## an O vacancy near the interface of HfO2 on GaN(0001), 1.9 Å into the amorphous HfO2 from interface 2, the N face, (000-1), of GaN against HfO2, at a site bonded to 2 Hf
TASK results
remark: one site in one model; one charge is only metastable; a nearby site is lower; a lower state of another sort isn't counted; includes a wider rearrangement of the stack; not converged with the cell's size; a lower structure may be missing; the same calculation in HSE06 missed its lab check
transition level above valence band of GaN (+2/+1): 3.16 eV
transition level above valence band of GaN (+2/-1): 3.21 eV

## F on N's site with added H near the interface of SiO2 on the polar faces of GaN, d = 3.2 Å into GaN, interface 1: Ga-polar GaN(0001)/SiO2
TASK results
remark: one site in one model; an unsure charge correction; its depth differs with its charge; the same calculation in HSE06 missed its lab check
transition level above valence band of GaN (+3/+1): 1.12 eV

## Ga vacancy decorated with 3 H atoms near the Al2SiO5/GaN(0001) interface, d = 3.5 Å into GaN, interface 1: Ga-polar GaN(0001)/Al2SiO5
HSE results
remark: one site in one model; a metastable level; includes a wider rearrangement of the stack; an unsure charge correction; its depth differs with its charge; this method missed its lab check
transition level above valence band of GaN (+5/+4): 1.56 eV
transition level above valence band of GaN (+4/+3): 1.63 eV
transition level above valence band of GaN (+3/+2): 1.67 eV

## Ca replacing Ga near the interface between an Al2O3 overlayer and GaN(0001), d = 3.3 Å into GaN, interface 1: Ga-polar GaN(0001)/Al2O3
TASK results
remark: one site in one model; involves a charge at which the stack's own anions bond to each other; the same calculation in HSE06 missed its lab check
transition level above valence band of GaN (+1/-1): 0.13 eV